| Formula | Symmetry | Case | Functional | Remark | Result |
|---|---|---|---|---|---|
| Fe₂Ni₃Pd₄ | C2/m | - | PBEsol | - | density of states within about 0.2 eV of the Fermi energy 1.010 states/eV per atom; spin polarization near EF -69.02 %; largest atomic spin magnetic moment 3.063 μB |
| CdSnTe₂ | P4/mmm | - | LDA | - | density of states within about 0.2 eV of the Fermi energy 0.240 states/eV per atom; ⟨vF⟩ 6.833 10⁵ m/s; arithmetic mean of the Voigt and Reuss shear moduli 27.43 GPa; E_Hill 71.09 GPa; c11 93.24 GPa; c12 58.47 GPa |
| Cu₂SnTe₃ | Imm2 | under biaxial strain of +1% in the (010) plane | PBEsol | - | density of states within about 0.2 eV of the Fermi energy 0.156 states/eV per atom; elastic strain energy 1.666 meV/atom; average in-plane stress (tensile positive) 0.939 GPa |
| Y₂AuPd₃ | P4mm | uniaxial strain ∥ [100]: +1% | r²SCAN+SOC | doubtful | density of states within about 0.2 eV of the Fermi energy 0.398 states/eV per atom |
| Ti₄RuAl₅ | P4/mmm | - | OFR2 | - | density of states within about 0.2 eV of the Fermi energy 0.810 states/eV per atom |
| Pd₇Ge | Fm3̄m | - | PBEsol | - | density of states within about 0.2 eV of the Fermi energy 1.293 states/eV per atom |
| Sc₄SbS₃ | I4/mmm | - | PBEsol | - | density of states within about 0.2 eV of the Fermi energy 0.478 states/eV per atom |
| Zr₃Ti₃N | P1 | - | PBEsol | - | density of states within about 0.2 eV of the Fermi energy 1.102 states/eV per atom |
| Sc₅Rh₄Cu | P4/mmm | - | optPBE-vdW | - | density of states within about 0.2 eV of the Fermi energy 0.455 states/eV per atom |
| W₂MoSi₂ | P4/mbm | - | r²SCAN+SOC | doubtful | density of states within about 0.2 eV of the Fermi energy 0.467 states/eV per atom |
| L12 Pt₃Sn | - | +2% strain along [111], no Poisson relaxation | revTPSS | - | density of states within about 0.2 eV of the Fermi energy 0.311 states/eV per atom; ⟨vF⟩ 3.035 10⁵ m/s; elastic strain energy 6.589 meV/atom; axial stress under uniaxial loading (tensile positive) 6.429 GPa |
| HfZr₄Zn | P4/mmm | - | vdW-DF-cx | - | density of states within about 0.2 eV of the Fermi energy 1.322 states/eV per atom |